Relaxed structures from a DFT study of Ge on Si's site at the perfect 60° dislocation in Si (Fd-3m)

They can include metastable forms and reference structures, such as a clean host or a free molecule. Learned potentials proposed many of the starting structures, and made any amorphous part.

The defect in the dipole's cell (GeSi575, charge +2), relaxed in r2SCAN:
576
Lattice="18.2425 -18.9558 -1.0481 21.6862 18.9558 0.6063 0 0 15.3992" pbc="T T T"
Si 23.819 -0.404 -0.181
Si 25.959 0.44 -0.19
Si 17.625 -2.76 -0.066
Si 19.817 -16.201 0.007
Si 22.102 -15.403 0.02
Si 20.048 -6.723 0.047
Si 22.261 -5.927 0.046
Si 15.472 -3.596 0.001
Si 22.103 -3.561 -0.036
Si 24.313 -2.741 -0.015
Si 15.474 -15.433 0.059
Si 15.633 -13.082 0.132
Si 22.27 -13.035 0.07
Si 17.839 -12.252 0.085
Si 24.544 -12.273 0.11
Si 17.888 -9.891 0.104
Si 24.591 -9.879 0.107
Si 20.1 -9.087 0.079
Si 13.497 -6.832 0.142
Si 26.839 -6.658 0.121
Si 15.641 -5.949 0.081
Ge 29.102 -3.301 0.137
Si 11.297 -3.171 0.138
Si 13.538 -9.15 0.17
Si 26.846 -9.082 0.167
Si 29.097 -5.797 0.186
Si 11.338 -9.881 0.341
Si 10.892 -0.924 0.327
Si 31.581 -2.628 0.352
Si 32.238 -0.319 0.445
Si 9.128 -6.137 0.477
Si 38.793 -0.425 0.51
Si 34.508 0.399 0.513
Si 6.913 -6.782 0.605
Si 9.144 -3.853 0.591
Si 34.943 2.733 0.724
Si 4.994 -2.742 0.756
Si 30.789 3.841 0.889
Si 33.021 6.77 0.875
Si 5.434 -0.407 0.967
Si 7.708 0.315 1.036
Si 1.141 0.411 0.97
Si 30.806 6.125 1.002
Si 8.398 2.623 1.132
Si 28.596 9.869 1.139
Si 29.044 0.908 1.154
Si 28.637 3.156 1.342
Si 10.841 3.292 1.341
Si 10.839 5.744 1.296
Si 26.437 6.818 1.339
Si 13.086 9.058 1.315
Si 26.396 9.137 1.31
Si 24.302 13.069 1.348
Si 17.675 5.911 1.435
Si 24.293 5.935 1.401
Si 13.093 6.633 1.36
Si 19.887 6.707 1.435
Si 19.835 9.071 1.403
Si 15.343 9.858 1.375
Si 22.046 9.877 1.377
Si 22.096 12.238 1.396
Si 15.39 12.253 1.371
Si 17.664 13.018 1.411
Si 24.462 15.421 1.421
Si 15.621 2.726 1.496
Si 22.309 2.745 1.548
Si 17.832 3.544 1.518
Si 24.462 3.583 1.482
Si 17.834 15.387 1.461
Si 20.118 16.186 1.473
Si 13.974 -0.452 1.671
Si 20.537 -0.414 1.727
Si 16.115 0.389 1.662
Si 22.716 0.402 1.737
Si 27.177 -0.291 1.763
Si 18.75 -15.401 1.942
Si 18.752 -3.567 1.875
Si 25.536 -3.5 1.947
Si 14.374 -2.802 1.918
Si 20.939 -2.762 1.866
Si 16.514 -16.239 1.966
Si 18.926 -13.04 2.001
Si 21.165 -12.239 1.995
Si 21.218 -9.87 2.004
Si 16.794 -9.098 2.033
Si 23.457 -9.082 2.021
Si 16.736 -6.743 2.007
Si 23.42 -6.701 1.983
Si 18.923 -5.929 1.963
Si 25.655 -5.886 2.022
Si 12.36 -3.904 2.045
Si 27.766 -2.599 2.028
Si 14.572 -12.262 2.063
Si 14.609 -9.925 2.093
Si 27.973 -9.924 2.111
Si 30.23 -6.631 2.14
Si 12.435 -6.186 2.118
Si 32.519 -5.886 2.244
Si 10.235 -9.16 2.302
Si 32.649 -3.499 2.289
Si 34.993 -2.765 2.349
Si 31.168 0.707 2.265
Si 10.228 -6.861 2.365
Si 35.5 -0.432 2.437
Si 8.127 -2.945 2.548
Si 37.767 0.378 2.452
Si 5.865 -5.96 2.55
Si 5.942 -3.635 2.653
Si 33.948 3.614 2.663
Si 10.846 -0.891 2.772
Si 31.745 2.933 2.758
Si 34.051 5.944 2.773
Si 2.188 -0.396 2.897
Si 4.475 0.407 2.934
Si 8.568 -0.663 2.958
Si 4.95 2.744 2.994
Si 29.714 6.829 2.975
Si 29.696 9.131 3.037
Si 7.297 3.467 3.059
Si 7.418 5.857 3.093
Si 27.548 6.047 3.247
Si 9.707 6.598 3.197
Si 11.963 9.894 3.224
Si 25.307 9.936 3.227
Si 12.147 2.627 3.321
Si 14.284 5.876 3.307
Si 16.519 6.689 3.347
Si 23.189 6.727 3.323
Si 16.48 9.069 3.31
Si 23.134 9.082 3.297
Si 18.719 9.856 3.327
Si 18.772 12.226 3.335
Si 25.345 12.262 3.261
Si 21.012 13.028 3.33
Si 25.557 2.797 3.427
Si 14.396 3.494 3.385
Si 27.647 3.723 3.373
Si 21.004 5.914 3.367
Si 21.192 15.389 3.39
Si 23.435 16.221 3.372
Si 12.691 0.31 3.501
Si 18.992 2.746 3.465
Si 21.178 3.555 3.453
Si 17.22 -0.422 3.629
Si 19.386 0.398 3.624
Si 23.923 -0.393 3.684
Si 26.09 0.49 3.69
Si 15.482 -3.6 3.845
Si 22.103 -3.555 3.814
Si 17.633 -2.765 3.79
Si 24.319 -2.742 3.84
Si 19.817 -16.197 3.858
Si 15.457 -15.434 3.896
Si 22.099 -15.395 3.869
Si 22.269 -13.029 3.919
Si 17.836 -12.254 3.932
Si 20.1 -9.087 3.927
Si 20.049 -6.72 3.893
Si 15.64 -5.955 3.936
Si 22.263 -5.924 3.895
Si 11.219 -2.991 3.851
Si 15.626 -13.079 3.97
Si 24.543 -12.267 3.958
Si 17.887 -9.892 3.952
Si 24.592 -9.874 3.955
Si 13.542 -9.182 4.049
Si 26.848 -9.077 4.015
Si 13.51 -6.871 4.046
Si 26.838 -6.653 3.97
Si 29.088 -5.765 4.03
Si 29.077 -3.314 3.987
Si 11.335 -9.905 4.197
Si 31.504 -2.643 4.188
Si 32.058 -0.308 4.206
Si 9.137 -6.091 4.315
Si 34.4 0.405 4.323
Si 6.923 -6.755 4.447
Si 9.136 -3.794 4.416
Si 38.805 -0.431 4.365
Si 5.018 -2.744 4.622
Si 34.916 2.731 4.557
Si 33.011 6.743 4.733
Si 1.13 0.417 4.815
Si 30.797 3.783 4.764
Si 5.535 -0.419 4.857
Si 30.797 6.08 4.864
Si 7.877 0.294 4.974
Si 8.431 2.629 4.993
Si 28.599 9.893 4.983
Si 26.424 6.858 5.134
Si 26.392 9.169 5.131
Si 10.856 3.299 5.2
Si 10.846 5.748 5.151
Si 24.294 5.943 5.246
Si 13.097 6.633 5.213
Si 13.088 9.056 5.168
Si 15.344 9.857 5.227
Si 22.047 9.877 5.229
Si 15.392 12.249 5.224
Si 22.097 12.239 5.248
Si 24.308 13.065 5.209
Si 15.61 2.725 5.344
Si 28.715 2.978 5.329
Si 24.451 3.588 5.337
Si 17.671 5.907 5.287
Si 19.885 6.704 5.288
Si 19.834 9.07 5.254
Si 17.666 13.013 5.263
Si 17.839 15.379 5.315
Si 24.476 15.421 5.284
Si 20.12 16.183 5.323
Si 22.302 2.75 5.392
Si 17.827 3.538 5.368
Si 13.841 -0.499 5.495
Si 16.011 0.377 5.497
Si 20.548 -0.415 5.558
Si 22.715 0.406 5.553
Si 18.755 -3.571 5.729
Si 20.94 -2.762 5.717
Si 27.243 -0.323 5.681
Si 16.499 -16.235 5.808
Si 18.742 -15.404 5.791
Si 21.162 -12.242 5.846
Si 23.416 -6.706 5.834
Si 18.93 -5.93 5.814
Si 12.287 -3.736 5.807
Si 25.538 -3.51 5.796
Si 14.376 -2.807 5.756
Si 18.922 -13.043 5.851
Si 14.589 -12.276 5.918
Si 21.216 -9.873 5.855
Si 16.799 -9.096 5.884
Si 23.455 -9.086 5.872
Si 16.745 -6.741 5.858
Si 12.386 -6.06 5.933
Si 25.651 -5.893 5.875
Si 27.787 -2.642 5.863
Si 14.627 -9.949 5.953
Si 27.974 -9.917 5.96
Si 30.227 -6.615 5.983
Si 10.238 -9.142 6.142
Si 32.516 -5.874 6.089
Si 32.637 -3.483 6.122
Si 10.22 -6.841 6.204
Si 34.984 -2.759 6.187
Si 35.459 -0.421 6.246
Si 31.366 0.649 6.222
Si 37.745 0.382 6.283
Si 5.882 -5.956 6.406
Si 8.189 -2.945 6.422
Si 29.089 0.878 6.408
Si 5.986 -3.626 6.516
Si 33.991 3.622 6.526
Si 31.805 2.932 6.632
Si 34.068 5.948 6.629
Si 2.169 -0.392 6.728
Si 4.436 0.419 6.745
Si 4.949 2.75 6.835
Si 29.705 6.849 6.814
Si 8.769 -0.72 6.915
Si 7.296 3.482 6.899
Si 7.417 5.868 6.938
Si 29.699 9.148 6.877
Si 9.707 6.606 7.046
Si 27.575 3.891 7.136
Si 27.5 6.173 7.062
Si 23.14 9.085 7.148
Si 11.962 9.905 7.07
Si 25.325 9.912 7.087
Si 25.363 12.249 7.117
Si 12.15 2.596 7.181
Si 14.393 3.483 7.239
Si 14.281 5.868 7.16
Si 21.012 5.913 7.218
Si 16.516 6.684 7.198
Si 23.197 6.73 7.174
Si 16.478 9.065 7.16
Si 18.716 9.854 7.177
Si 18.77 12.223 7.187
Si 21.008 13.025 7.18
Si 21.185 15.386 7.24
Si 23.421 16.225 7.215
Si 18.994 2.745 7.315
Si 25.56 2.789 7.263
Si 21.182 3.551 7.306
Si 17.218 -0.418 7.444
Si 12.753 0.284 7.423
Si 23.82 -0.405 7.519
Si 19.397 0.398 7.454
Si 25.96 0.439 7.51
Si 17.623 -2.76 7.633
Si 19.817 -16.201 7.707
Si 22.103 -15.402 7.719
Si 20.047 -6.723 7.746
Si 22.26 -5.928 7.746
Si 15.47 -3.596 7.7
Si 22.102 -3.561 7.663
Si 24.313 -2.742 7.685
Si 15.472 -15.435 7.758
Si 15.632 -13.083 7.832
Si 22.271 -13.033 7.769
Si 17.838 -12.253 7.784
Si 24.546 -12.27 7.81
Si 17.888 -9.892 7.803
Si 24.593 -9.876 7.807
Si 20.1 -9.088 7.778
Si 13.497 -6.832 7.841
Si 26.842 -6.65 7.821
Si 15.641 -5.949 7.78
Si 29.094 -3.308 7.839
Si 11.297 -3.171 7.838
Si 13.538 -9.15 7.87
Si 26.849 -9.076 7.866
Si 29.095 -5.761 7.885
Si 11.338 -9.881 8.041
Si 31.536 -2.638 8.049
Si 10.892 -0.924 8.027
Si 32.226 -0.329 8.144
Si 9.128 -6.137 8.177
Si 38.793 -0.425 8.209
Si 34.499 0.393 8.213
Si 6.913 -6.782 8.305
Si 9.144 -3.853 8.291
Si 34.939 2.729 8.423
Si 4.995 -2.742 8.456
Si 30.789 3.841 8.588
Si 33.021 6.77 8.574
Si 5.435 -0.407 8.667
Si 7.708 0.315 8.736
Si 1.141 0.411 8.67
Si 30.806 6.125 8.701
Si 8.398 2.623 8.832
Si 28.596 9.869 8.838
Si 29.043 0.91 8.853
Si 28.637 3.158 9.042
Si 10.841 3.292 9.041
Si 10.84 5.745 8.995
Si 26.437 6.818 9.039
Si 13.086 9.059 9.014
Si 26.396 9.137 9.01
Si 24.302 13.069 9.048
Si 17.675 5.91 9.135
Si 24.293 5.936 9.1
Si 13.093 6.634 9.06
Si 19.887 6.706 9.134
Si 19.835 9.071 9.102
Si 15.342 9.859 9.074
Si 22.046 9.877 9.077
Si 22.096 12.238 9.096
Si 15.389 12.254 9.071
Si 17.663 13.018 9.111
Si 24.463 15.421 9.121
Si 15.621 2.725 9.196
Si 22.309 2.744 9.247
Si 17.832 3.544 9.218
Si 24.461 3.583 9.179
Si 17.831 15.387 9.161
Si 20.117 16.186 9.173
Si 13.974 -0.452 9.371
Si 20.536 -0.414 9.426
Si 16.115 0.389 9.361
Si 22.716 0.402 9.435
Si 27.182 -0.297 9.457
Si 18.75 -15.401 9.641
Si 18.75 -3.568 9.575
Si 25.541 -3.501 9.642
Si 14.373 -2.802 9.618
Si 20.937 -2.762 9.565
Si 16.513 -16.239 9.665
Si 18.926 -13.04 9.7
Si 21.165 -12.239 9.694
Si 21.219 -9.87 9.704
Si 16.794 -9.098 9.732
Si 23.457 -9.082 9.721
Si 16.736 -6.744 9.707
Si 23.419 -6.701 9.683
Si 18.922 -5.929 9.663
Si 25.654 -5.885 9.722
Si 12.359 -3.904 9.745
Si 27.784 -2.611 9.696
Si 14.571 -12.263 9.762
Si 14.609 -9.925 9.792
Si 27.973 -9.922 9.81
Si 30.228 -6.622 9.835
Si 12.435 -6.186 9.817
Si 32.518 -5.884 9.944
Si 10.235 -9.16 10.002
Si 32.638 -3.498 9.982
Si 34.985 -2.765 10.045
Si 31.166 0.707 9.965
Si 10.229 -6.861 10.065
Si 35.497 -0.433 10.135
Si 8.128 -2.945 10.247
Si 37.765 0.378 10.151
Si 5.865 -5.961 10.25
Si 5.942 -3.635 10.352
Si 33.948 3.614 10.363
Si 10.846 -0.891 10.472
Si 31.745 2.933 10.457
Si 34.051 5.943 10.473
Si 2.189 -0.396 10.597
Si 4.475 0.407 10.634
Si 8.568 -0.663 10.657
Si 4.951 2.744 10.693
Si 29.714 6.829 10.674
Si 29.696 9.131 10.737
Si 7.297 3.467 10.758
Si 7.418 5.858 10.792
Si 27.548 6.047 10.947
Si 9.707 6.599 10.897
Si 11.962 9.9 10.921
Si 25.307 9.936 10.927
Si 12.147 2.627 11.021
Si 14.284 5.875 11.005
Si 16.519 6.689 11.046
Si 23.19 6.726 11.023
Si 16.48 9.069 11.009
Si 23.135 9.082 10.997
Si 18.719 9.856 11.026
Si 18.772 12.226 11.034
Si 25.345 12.262 10.961
Si 21.013 13.028 11.029
Si 25.557 2.796 11.122
Si 14.396 3.493 11.084
Si 27.648 3.723 11.073
Si 21.005 5.914 11.067
Si 21.193 15.389 11.088
Si 23.435 16.221 11.07
Si 12.691 0.31 11.2
Si 18.992 2.746 11.165
Si 21.178 3.555 11.152
Si 17.22 -0.422 11.328
Si 19.386 0.398 11.323
Si 23.923 -0.392 11.382
Si 26.089 0.49 11.382
Si 15.482 -3.6 11.545
Si 22.103 -3.556 11.51
Si 17.633 -2.766 11.49
Si 24.319 -2.741 11.534
Si 19.817 -16.197 11.557
Si 15.457 -15.434 11.595
Si 22.099 -15.395 11.568
Si 22.269 -13.029 11.618
Si 17.836 -12.254 11.632
Si 20.1 -9.087 11.626
Si 20.049 -6.72 11.593
Si 15.64 -5.955 11.636
Si 22.263 -5.924 11.594
Si 11.219 -2.991 11.551
Si 15.626 -13.079 11.67
Si 24.543 -12.267 11.657
Si 17.887 -9.892 11.651
Si 24.592 -9.874 11.655
Si 13.541 -9.182 11.749
Si 26.848 -9.077 11.715
Si 13.51 -6.872 11.746
Si 26.838 -6.653 11.669
Si 29.088 -5.766 11.731
Si 29.078 -3.315 11.673
Si 11.335 -9.905 11.896
Si 31.504 -2.643 11.888
Si 32.057 -0.308 11.906
Si 9.137 -6.091 12.015
Si 34.4 0.405 12.022
Si 6.923 -6.755 12.146
Si 9.136 -3.794 12.116
Si 38.805 -0.431 12.064
Si 5.018 -2.743 12.322
Si 34.915 2.731 12.256
Si 33.01 6.743 12.432
Si 1.13 0.417 12.514
Si 30.796 3.782 12.463
Si 5.535 -0.419 12.557
Si 30.796 6.079 12.564
Si 7.877 0.294 12.673
Si 8.431 2.629 12.693
Si 28.599 9.893 12.682
Si 10.846 5.748 12.849
Si 26.424 6.858 12.834
Si 26.393 9.169 12.831
Si 10.856 3.299 12.899
Si 24.294 5.942 12.945
Si 13.097 6.633 12.91
Si 13.088 9.056 12.863
Si 15.344 9.857 12.925
Si 22.047 9.877 12.928
Si 15.392 12.25 12.923
Si 22.098 12.239 12.947
Si 24.308 13.065 12.909
Si 15.61 2.725 13.043
Si 28.715 2.976 13.03
Si 24.452 3.587 13.035
Si 17.671 5.907 12.986
Si 19.885 6.704 12.987
Si 19.834 9.07 12.953
Si 17.666 13.013 12.961
Si 17.84 15.379 13.009
Si 24.476 15.421 12.984
Si 20.12 16.183 13.02
Si 22.302 2.75 13.091
Si 17.828 3.538 13.068
Si 13.842 -0.499 13.194
Si 16.011 0.377 13.197
Si 20.549 -0.415 13.257
Si 22.715 0.407 13.252
Si 18.756 -3.571 13.429
Si 20.943 -2.762 13.416
Si 27.238 -0.315 13.373
Si 16.5 -16.235 13.508
Si 18.743 -15.404 13.49
Si 18.922 -13.042 13.55
Si 21.162 -12.242 13.545
Si 23.416 -6.706 13.534
Si 18.93 -5.93 13.514
Si 12.287 -3.736 13.507
Si 25.531 -3.511 13.49
Si 14.376 -2.807 13.456
Si 27.767 -2.63 13.527
Si 14.589 -12.276 13.618
Si 21.215 -9.873 13.554
Si 16.8 -9.096 13.583
Si 23.454 -9.087 13.571
Si 16.745 -6.74 13.558
Si 12.386 -6.06 13.633
Si 25.651 -5.894 13.574
Si 14.627 -9.949 13.653
Si 27.973 -9.919 13.659
Si 30.231 -6.624 13.679
Si 10.238 -9.142 13.842
Si 32.518 -5.875 13.789
Si 32.648 -3.483 13.817
Si 10.22 -6.841 13.904
Si 34.991 -2.759 13.884
Si 35.461 -0.421 13.944
Si 31.367 0.649 13.922
Si 37.747 0.382 13.982
Si 5.882 -5.955 14.106
Si 8.188 -2.945 14.121
Si 29.089 0.875 14.108
Si 5.986 -3.626 14.216
Si 33.991 3.623 14.226
Si 31.805 2.933 14.331
Si 34.068 5.948 14.328
Si 2.169 -0.392 14.428
Si 4.436 0.419 14.444
Si 4.949 2.75 14.535
Si 29.705 6.849 14.514
Si 8.768 -0.72 14.614
Si 7.296 3.482 14.599
Si 7.417 5.867 14.637
Si 29.699 9.148 14.577
Si 9.707 6.605 14.745
Si 27.575 3.891 14.836
Si 27.5 6.172 14.762
Si 23.14 9.084 14.847
Si 11.964 9.899 14.767
Si 25.325 9.912 14.787
Si 25.362 12.249 14.816
Si 12.15 2.596 14.88
Si 14.393 3.484 14.938
Si 14.281 5.868 14.858
Si 21.012 5.913 14.918
Si 16.516 6.684 14.897
Si 23.198 6.729 14.873
Si 16.478 9.065 14.859
Si 18.716 9.854 14.876
Si 18.77 12.223 14.886
Si 21.008 13.025 14.879
Si 21.185 15.386 14.938
Si 23.421 16.225 14.914
Si 18.995 2.745 15.014
Si 25.56 2.79 14.963
Si 21.183 3.552 15.005
Si 17.219 -0.418 15.144
Si 12.753 0.284 15.123
Si 19.398 0.397 15.154
